{"formula": "Ba5Ag5Zn2", "sg": "#12", "case": "Zn(2p) photoemission peak, reference: zinc, in space group 194", "xc": "r2SCAN meta-GGA", "binding energy from the Fermi level [eV]": 1021.48, "binding energy shift [eV]": -0.32, "initial state part of the shift [eV]": -0.21, "screening part of the shift [eV]": -0.11}
{"formula": "ScAu3", "sg": "Pmmn", "case": "Au 4f core level, reference: gold, in space group 225", "xc": "r2SCAN meta-GGA", "binding energy from the Fermi level [eV]": 84.43, "binding energy shift [eV]": 0.43, "initial state part of the shift [eV]": 0.41, "screening part of the shift [eV]": 0.02}
{"formula": "FeAl", "sg": "P4/mmm", "case": "Al 2p core level, reference: aluminium, in space group 225", "xc": "r2SCAN meta-GGA", "binding energy from the Fermi level [eV]": 72.05, "binding energy shift [eV]": -0.65, "initial state part of the shift [eV]": -1.04, "screening part of the shift [eV]": 0.39}
{"formula": "VPt8", "sg": "#139", "case": "Pt(4f) photoemission peak, reference: platinum, in space group 225", "xc": "r2SCAN meta-GGA", "binding energy from the Fermi level [eV]": 71.43, "binding energy shift [eV]": 0.36, "initial state part of the shift [eV]": 0.18, "screening part of the shift [eV]": 0.17}
{"formula": "La3TiSb5", "sg": "#193", "case": "Ti(2p) photoemission peak, reference: titanium, in space group 194", "xc": "r2SCAN meta-GGA", "binding energy from the Fermi level [eV]": 454.53, "binding energy shift [eV]": 0.73, "initial state part of the shift [eV]": 0.83, "screening part of the shift [eV]": -0.10}
{"formula": "hexagonal Ge2Sb2Te5", "sg": "#164", "case": "Ge(3d) photoemission peak, reference: germanium, in space group 227", "xc": "r2SCAN meta-GGA", "binding energy from the Fermi level [eV]": 29.95, "binding energy shift [eV]": 0.59, "initial state part of the shift [eV]": 0.61, "screening part of the shift [eV]": -0.02}
{"formula": "TiNiIrZn", "sg": "I-4m2", "case": "Ni 2p core level, reference: NiAl, in space group 221", "xc": "r2SCAN meta-GGA", "binding energy from the Fermi level [eV]": 852.59, "binding energy shift [eV]": -0.21, "initial state part of the shift [eV]": 0.03, "screening part of the shift [eV]": -0.24}
{"formula": "Sr7Nb6O21", "sg": "#148", "case": "Sr(3d) photoemission peak, reference: strontium, in space group 225", "xc": "r2SCAN meta-GGA", "binding energy from the Fermi level [eV]": 134.28, "binding energy shift [eV]": 0.08, "initial state part of the shift [eV]": -1.20, "screening part of the shift [eV]": 1.28}
{"formula": "CuV2S4", "sg": "#227", "case": "V(2p3/2) photoemission peak", "xc": "HSE06 hybrid DFT", "binding energy from the Fermi level [eV]": 510.44}
{"formula": "inverse Heusler Fe2CoGe", "case": "Fe(2p) photoemission peak, reference: LaFePO, in space group 129", "xc": "r2SCAN meta-GGA", "binding energy from the Fermi level [eV]": 707.24, "binding energy shift [eV]": 0.44, "initial state part of the shift [eV]": 0.15, "screening part of the shift [eV]": 0.29}
{"formula": "La3Pt4Zn4", "sg": "#71", "case": "Zn(2p) photoemission peak, reference: zinc, in space group 194", "xc": "r2SCAN meta-GGA", "binding energy from the Fermi level [eV]": 1021.26, "binding energy shift [eV]": -0.54, "initial state part of the shift [eV]": -0.60, "screening part of the shift [eV]": 0.06}
{"formula": "Nb3Al2C", "sg": "#213", "case": "C(1s) photoemission peak", "xc": "HSE06 hybrid DFT", "binding energy from the Fermi level [eV]": 282.06}
{"formula": "Ti8GeSi7", "sg": "#2", "case": "Ge(3d5/2) photoemission peak", "xc": "HSE06 hybrid DFT", "binding energy from the Fermi level [eV]": 28.87}
{"formula": "C15 TaCo2", "sg": "Fd-3m", "case": "Co 2p core level, reference: CoTe2, in space group 164", "xc": "r2SCAN meta-GGA", "binding energy from the Fermi level [eV]": 778.60, "binding energy shift [eV]": 0.54, "initial state part of the shift [eV]": 0.94, "screening part of the shift [eV]": -0.40}
{"formula": "rock-salt ScSe", "sg": "#225", "case": "Se(3d5/2) photoemission peak", "xc": "HSE06 hybrid DFT", "binding energy from the Fermi level [eV]": 55.11}
{"formula": "D019 Co3Pt", "sg": "#194", "case": "Pt(4f) photoemission peak, reference: platinum, in space group 225", "xc": "r2SCAN meta-GGA", "binding energy from the Fermi level [eV]": 71.73, "binding energy shift [eV]": 0.66, "initial state part of the shift [eV]": 0.14, "screening part of the shift [eV]": 0.52}
{"formula": "YAuSi", "sg": "#194", "case": "Si(2p) photoemission peak, reference: silicon, in space group 227", "xc": "r2SCAN meta-GGA", "binding energy from the Fermi level [eV]": 98.64, "binding energy shift [eV]": -0.15, "initial state part of the shift [eV]": 0.24, "screening part of the shift [eV]": -0.40}
{"formula": "orthorhombic PdSi", "case": "Pd(3d) photoemission peak, reference: palladium, in space group 225", "xc": "r2SCAN meta-GGA", "binding energy from the Fermi level [eV]": 337.61, "binding energy shift [eV]": 2.53, "initial state part of the shift [eV]": 1.90, "screening part of the shift [eV]": 0.63}
{"formula": "Ti2Ag", "sg": "#139", "case": "Ti(2p) photoemission peak, reference: titanium, in space group 194", "xc": "r2SCAN meta-GGA", "binding energy from the Fermi level [eV]": 453.96, "binding energy shift [eV]": 0.16, "initial state part of the shift [eV]": 0.17, "screening part of the shift [eV]": -0.01}
{"formula": "TiGeSi", "sg": "#15", "case": "Ge(3d) photoemission peak, reference: germanium, in space group 227", "xc": "r2SCAN meta-GGA", "binding energy from the Fermi level [eV]": 28.69, "binding energy shift [eV]": -0.67, "initial state part of the shift [eV]": -0.34, "screening part of the shift [eV]": -0.33}
{"formula": "Ta2Te3", "sg": "C2/m", "case": "Te 3d core level, reference: NiTe2, in space group 164", "xc": "r2SCAN meta-GGA", "binding energy from the Fermi level [eV]": 572.38, "binding energy shift [eV]": -0.24, "initial state part of the shift [eV]": -0.78, "screening part of the shift [eV]": 0.55}
{"formula": "TaMoN", "sg": "#129", "case": "Ta(4f7/2) photoemission peak", "xc": "HSE06 hybrid DFT", "binding energy from the Fermi level [eV]": 23.74}
{"formula": "LaCu2", "sg": "#191", "case": "Cu(2p) photoemission peak, reference: copper, in space group 225", "xc": "r2SCAN meta-GGA", "binding energy from the Fermi level [eV]": 933.03, "binding energy shift [eV]": 0.33, "initial state part of the shift [eV]": 0.40, "screening part of the shift [eV]": -0.07}
{"formula": "Mg11Cu4In9", "sg": "Cmmm", "case": "Mg 2p core level, reference: magnesium, in space group 194", "xc": "r2SCAN meta-GGA", "binding energy from the Fermi level [eV]": 49.90, "binding energy shift [eV]": 0.40, "initial state part of the shift [eV]": 0.25, "screening part of the shift [eV]": 0.15}
{"formula": "Ag2NiO2", "sg": "R-3m", "case": "Ag 3d core level, reference: silver, in space group 225", "xc": "r2SCAN meta-GGA", "binding energy from the Fermi level [eV]": 367.50, "binding energy shift [eV]": -0.80, "initial state part of the shift [eV]": -1.00, "screening part of the shift [eV]": 0.20}
{"formula": "Y2Pt2Sn", "sg": "#15", "case": "Y(3d5/2) photoemission peak", "xc": "HSE06 hybrid DFT", "binding energy from the Fermi level [eV]": 155.49}
{"formula": "Hf5Si3", "sg": "#193", "case": "Hf(4f) photoemission peak, reference: hafnium, in space group 194", "xc": "r2SCAN meta-GGA", "binding energy from the Fermi level [eV]": 14.04, "binding energy shift [eV]": -0.16, "initial state part of the shift [eV]": -0.25, "screening part of the shift [eV]": 0.09}
{"formula": "Au3In", "sg": "Pmmn", "case": "In 3d core level, reference: indium, in space group 139", "xc": "r2SCAN meta-GGA", "binding energy from the Fermi level [eV]": 444.18, "binding energy shift [eV]": 0.28, "initial state part of the shift [eV]": 0.18, "screening part of the shift [eV]": 0.10}
{"formula": "Ca6In2O", "sg": "Fm-3m", "case": "In 3d core level, reference: indium, in space group 139", "xc": "r2SCAN meta-GGA", "binding energy from the Fermi level [eV]": 442.80, "binding energy shift [eV]": -1.10, "initial state part of the shift [eV]": -0.90, "screening part of the shift [eV]": -0.20}
{"formula": "CrIr3", "sg": "#221", "case": "Ir(4f) photoemission peak, reference: iridium, in space group 225", "xc": "r2SCAN meta-GGA", "binding energy from the Fermi level [eV]": 60.40, "binding energy shift [eV]": -0.40, "initial state part of the shift [eV]": -0.38, "screening part of the shift [eV]": -0.02}
{"formula": "Zr2Nb2C3", "sg": "C2/m", "case": "Nb 3d core level, reference: niobium, in space group 229", "xc": "r2SCAN meta-GGA", "binding energy from the Fermi level [eV]": 203.36, "binding energy shift [eV]": 1.06, "initial state part of the shift [eV]": 0.96, "screening part of the shift [eV]": 0.10}
{"formula": "Hg4TeSe2S", "sg": "#121", "case": "Te(3d) photoemission peak, reference: NiTe2, in space group 164", "xc": "r2SCAN meta-GGA", "binding energy from the Fermi level [eV]": 572.06, "binding energy shift [eV]": -0.56, "initial state part of the shift [eV]": -0.95, "screening part of the shift [eV]": 0.40}